Calculated properties

Ti4VO8 in C2/m, Co substituting for Ti (site 3 of 3), 1 in 8 | DFT-r2SCAN | density of states N(E) averaged over approximately EF ± 0.4 eV: 0.356 states/eV per atom | near-EF spin polarization: -9.74 % | total spin moment ms of the cell: 4.19 Bohr magnetons | largest on-site spin moment: 2.177 Bohr magnetons
tetragonal Zr2Co2Au in P4/mbm | DFT-HSE06 | density of states N(E) averaged over approximately EF ± 0.2 eV: 0.622 states/eV per atom
cubic CdIrRhAl in F-43m | PBEsol+DMFT | maximum dynamically screened moment of a d shell in the paramagnetic state: 0.039 Bohr magnetons | highest instantaneous on-site magnetic moment of the d electrons: 1.116 Bohr magnetons | quasiparticle mass enhancement: 1.060
trigonal Ta3TiC2Sn2 in P3m1 | DFT-HSE06 (remark: doubtful: it includes the strain energy of another functional's geometry) | E_f: -0.55 eV/atom
rhombohedral La2Se3 (lanthanum(III) selenide) in R-3c, (0001)-oriented surface, 6.5 Å thick film | DFT-PBEsol | ionization potential: 4.42 eV
Zr4C2SbS in P-6m2 | DFT-HSE06 | density of states N(E) averaged over approximately EF ± 0.4 eV: 0.309 states/eV per atom
monoclinic Ag4ZnIn2 in C2/m | DFT-PBEsol (remark: without LO-TO splitting) | ω_max(Γ): 204 1/cm
Ni2PO5 in Fddd, neutral Ni vacancy, 32-atom cell, from the pure elements | DFT-PBEsol | E_form: 2.65 eV